Calculated properties

Q: What does GGA-PBEsol give for Nb6MoPd (space group #69)?
A: The computed band gap is 0.00 eV.

Task: estimate the PET-OMat-S (machine-learned potential) result for CoAlY (space group #62).
Answer: formation energy -0.46 eV/atom

Task: estimate the DD-PBE0 result for CTe2 (space group #60) (biaxial ε∥ = +2.4%, (001) plane).
Answer: computed smallest direct gap 2.116 eV

Task: estimate the r²SCAN result for V4InAlC2 (space group P-6m2) (at 6 GPa).
Answer: change in volume -3.135 %

Q: What does PET-OMat-S (machine-learned potential) give for HfTaSi (space group #189) (remark: without LO-TO splitting)?
A: The highest zone-center phonon is 448 cm-1.

Task: estimate the r²SCAN result for RuPt6Ni (space group #123).
Answer: formation energy -0.03 eV/atom

Q: What does r²SCAN give for SbAlO3 (space group #160)?
A: The volume is 11.3 Å³/atom.

Q: What does PET-OMAD-S (machine-learned potential) give for HgZnSSe (space group #160)?
A: The volume is 23.7 Å³/atom.

Task: estimate the HSE06@PBE result for a free-standing 2D crystal of InSbSnTe4.
Answer: computed band gap 0.52 eV

Q: What does r²SCAN+D3(BJ) give for C6H2Cl2O4 (space group #14) (biaxial ε∥ = +1%, (001) plane)?
A: The electron effective mass is 3.59 m_e.

Task: estimate the WC result for InH3 (space group #167) (10 GPa).
Answer: volume 8.8 Å³/atom

Task: estimate the r²SCAN result for CsHgN3O6 (space group R3) (-1.5% biaxial strain in the (0001) plane).
Answer: energy relative to the unstrained cell 1.289 meV/atom and mean in-plane stress, positive in tension -0.664 GPa